Computed values

r2SCAN+rVV10 gives Mo3Ti5 (C2/m, no. 12) an atomic volume of 16.1 Å^3/atom.
time-dependent r2SCAN gives Rh4MnMg3 (Pmmm, no. 47) a main EELS peak energy (TDDFT) of 23.9 eV.